| formula | symmetry | theory | lattice constant a [Å] | unit cell dimension c [Å] |
|---|---|---|---|---|
| Ba8Bi5Se | I-4 | r²SCAN | 10.55 | 10.62 |